[DFT (r2SCAN)] FeNiSb₂ (Pnnm, #58): density = 8.20 g/cm³, cohesive energy = 3.66 eV/atom, states at Fermi level = 0.43 per eV per atom